DFT results

C4H6N4O3S2 (P-1, #2), (100)-plane biaxial strain: -1.5%, cell clamped out of plane | r2SCAN+D3(BJ) (remark: doubtful) | average electron effective mass: 2.99 m₀
C2H9N11O8 (C2/c, #15) | LDA (remark: doubtful) | average electron effective mass: 5.38 m₀
SOCl2 (P21/c, #14) | rev-vdW-DF2 (remark: doubtful) | average electron effective mass: 3.48 m₀
C12H8N2O4 (P-1) | PBEsol+D3(BJ) | average electron effective mass: 0.99 m₀
magnesium vanadium oxide (Mg2V2O7) (P-1, #2), (001)-plane biaxial strain: +3%, cell clamped out of plane | HSE06 (remark: doubtful) | average electron effective mass: 3.51 m₀
Pb2CdBr6 (P-31m) | LDA | average electron effective mass: 0.43 m₀
C8H4N2 (P21/c, #14), at p = 3 GPa | rVV10 | average electron effective mass: 1.29 m₀
InAl4P2As3 (I-4m2, #119) | PBEsol (remark: doubtful) | average electron effective mass: 0.29 m₀